First-principles data

* trigonal Te [P3121], -2.25% uniaxial strain along [11-20]: PBEsol strain energy 1.802 meV atom⁻¹, σ (uniaxial, tension positive) -0.808 GPa
* Si$_3$Ge$_2$Sn [P3m1], uniaxial strain ε = -2% along [1$\bar{1}$00]: GFN1-xTB (tight binding) strain energy 2.851 meV atom⁻¹, σ (uniaxial, tension positive) -1.753 GPa
* γ-copper(I) iodide, biaxial ε$_∥$ = -1%, (111) plane: PET-MAD-S 1.6 (machine-learned potential) strain energy 1.485 meV atom⁻¹, direction-averaged in-plane stress σ$_{ip}$ (positive for tension) -0.873 GPa
* orthorhombic nickel germanide [Pnma], uniaxial ε_[010] = +2%, ε$_⊥$ = 0: PET-OMAD-S (machine-learned potential) strain energy 3.018 meV atom⁻¹, σ (uniaxial, tension positive) 3.624 GPa